{"formula": "Nb6Mo", "sg": "C2/m", "case": "(100) surface, 5.1 Å film", "xc": "hybrid DFT (HSE06)", "calculated band gap [eV]": 0.00}
{"formula": "orthorhombic CsRb₃Ca₂H₈", "sg": "Amm2", "xc": "evGW0@r2SCAN", "calculated band gap [eV]": 6.13}
{"formula": "MgRhIn2", "sg": "Cmcm", "case": "(001) surface, 8.4 Å film", "xc": "HSEsol", "calculated band gap [eV]": 0.00}
{"formula": "hexagonal Mg₃RhCu₂In₃(101̄0) slab", "sg": "P6̄2m", "case": "film thickness 19.7 Å", "xc": "HISS", "calculated band gap [eV]": 0.00}
{"formula": "AgBi2S3F", "sg": "P21/m", "xc": "HSEsol+SOC", "calculated band gap [eV]": 1.15}
{"formula": "orthorhombic Zr₂MoSi₆(001) slab", "sg": "C222", "case": "film thickness 20.0 Å", "xc": "hybrid DFT (HSE06)", "calculated band gap [eV]": 0.00}
{"formula": "Hf₂Ta₃", "case": "(001) slab, ~9 Å slab cut parallel to the {433} planes of the cubic parent structure", "xc": "hybrid DFT (HSE06)", "calculated band gap [eV]": 0.00}
{"formula": "rhombohedral La₂AsTe(112̄0) slab", "sg": "R3̄m", "case": "film thickness 11.0 Å", "xc": "HSE12", "calculated band gap [eV]": 0.00}
{"formula": "orthorhombic Rh₃Pb", "sg": "Fmmm", "xc": "DFT (r2SCAN)", "calculated band gap [eV]": 0.00}
{"formula": "monoclinic SrMg₅Se₆", "sg": "C2/m", "xc": "M11", "calculated band gap [eV]": 7.90}
{"formula": "SrCaRuCuO6", "sg": "R3", "xc": "DFT (r2SCAN)", "calculated band gap [eV]": 0.00}
{"formula": "orthorhombic ordered InP₀.₅As₀.₅(010) slab", "sg": "Pmc2₁", "case": "film thickness 7.3 Å", "xc": "optB86b-vdW", "calculated band gap [eV]": 0.87}